First-principles data

SrLaMgRuO6 (space group Pc), at 300 K; r2SCAN meta-GGA; κph ∥ a: 3.7 W m-1 K-1; lattice thermal conductivity κl in the b direction: 3.2 W m-1 K-1; phonon thermal conductivity parallel to c: 3.8 W m-1 K-1
Cs2NaGaF6 (space group R-3m), at 300 K; r2SCAN meta-GGA; κph ∥ a: 1.2 W m-1 K-1; lattice thermal conductivity κl in the b direction: 1.2 W m-1 K-1; phonon thermal conductivity parallel to c: 1.1 W m-1 K-1
Sc6IrO12 (space group R-3), at 600 K; r2SCAN meta-GGA; κph ∥ a: 3.4 W m-1 K-1; lattice thermal conductivity κl in the b direction: 3.4 W m-1 K-1; phonon thermal conductivity parallel to c: 3.8 W m-1 K-1
Ba2CoSi2O7 (space group C2/c), at 300 K; r2SCAN+U; κph ∥ a: 3.2 W m-1 K-1; lattice thermal conductivity κl in the b direction: 2.5 W m-1 K-1; phonon thermal conductivity parallel to c: 3.2 W m-1 K-1